Computed values

step in which adsorbed CCCCHO and adsorbed O react to give adsorbed CCCCO and adsorbed OH on Ru(10-11) | r2SCAN+rVV10//rev-vdW-DF2 (remark: the same calculation in rev-vdW-DF2 missed its lab check) | activation barrier with respect to the separately adsorbed reactants 2.15 eV